crystal, case, theory, remark, log10 of the forward rate coefficient in s⁻¹ at 250 °C
amorphous HfO2 surface with an OH density of 6.7 nm⁻², "reaction C4H10O3P* + H* → C4H10 + HO3P* at a full inhibitor layer of butylphosphonic acid (bound by BuPO3H2 + OH* → PC4H10O3* + H2O; 3.3 per nm²), 1.19 nm² cell", transition-state theory on rev-vdW-DF2//r2SCAN+rVV10, r2SCAN+rVV10 missed its lab check on layers' densities and losses; one patch of a glass that a learned potential made; other bonds change too; with estimated vibrations, -17.3